Simulation summary

We ran r²SCAN on PdGeTe [Pca21] and found that its N(E$_{F}$) including spin-orbit coupling is 0.14 per eV per atom. We ran r²SCAN on MnFe2AlC [C2/m] and found that its G-modulus is 97.8 GPa, its Young's modulus is 240 GPa, its transverse contraction ratio is 0.23, its calculated density is 5.92 g/cc, its K is 146 GPa and its universal anisotropy index A^U is 0.36. We ran r²SCAN on As$_{2}$Sc$_{6}$Zn [P-62m, hexagonal] and found that its local magnetic moment on As is -0.04 μB. When InPd$_{5}$Pt$_{6}$ [Immm, orthorhombic] is calculated with r²SCAN, the worst-axis resistivity scaling figure of merit ρ$_{0}$ × λ is 9.43 ×10⁻¹⁶ Ω m².